| Crystal | Symmetry | Method | Remark | Result |
|---|---|---|---|---|
| orthorhombic GeSe | - | r2SCAN+D4 | - | m*_DOS,e 0.14 m_e; minimum energy separation to the next conduction band for states near the CBM 1.01 eV; effective electron mass m_n* in the direction of lowest mass 0.05 m_e; electron effective mass in the heaviest direction 0.65 m_e; vertical energy gap from the conduction band edge to the next band up 1.08 eV; hole density-of-states effective mass 0.32 m_e |
| NaAgBi2S4 | C2, No. 5 | PBEsol, harmonic | - | maximum phonon frequency (PBEsol) 265 1/cm; largest imaginary phonon frequency from PBEsol (shown as negative, 0 if none) 0 1/cm; lowest Γ-point optical phonon frequency (PBEsol, negative if imaginary) 34 1/cm; PBEsol silver phonon band center 70 1/cm; Ag RMS thermal displacement per Cartesian direction at 298 K from PBEsol 0.133 Å; Ag RMS thermal displacement per Cartesian direction at 0 K from PBEsol 0.0494 Å |
| Rb2YF5 | Cmcm, No. 63 | DFT-r2SCAN | - | volume per atom 18.8 Å3/atom |
| K3AlSb2O6 | P-3m1, No. 164 | DFT-r2SCAN | - | magnetic moment 0.00 μB per atom |
| Na2SrCdSb2 | Pmn21, No. 31 | DFT-r2SCAN | - | magnetic moment 0.00 μB per atom |
| Li3BiBr6 | P31m | DFT-r2SCAN | - | formation enthalpy -1.34 eV per atom |
| KNa2PO4 | P-1, No. 2 | r2SCAN+rVV10 | without LO-TO splitting | highest phonon wavenumber at q = 0 (without LO–TO splitting) 1074 1/cm |
| wolframite-type ScTaO4 | - | r2SCAN+rVV10 | - | formation enthalpy -3.53 eV per atom |
| Ba2H3Cl | P-3m1 | r2SCAN+rVV10 | - | mass density 4.30 g/cc; formation energy with respect to competing phases 2 meV/atom; cohesive energy per atom 3.42 eV per atom |
| LuCu4Ag | F-43m | anisotropic Eliashberg theory in PBEsol | - | T_c obtained by solving the anisotropic Eliashberg equations 0.0 K |
| 3R-TaS2 | - | r2SCAN with spin-orbit coupling | - | average band spin splitting at the Fermi energy calculated with r2SCAN 188 meV |
| spinel Ni2GeO4 | - | r2SCAN+U | - | formation enthalpy -1.59 eV per atom |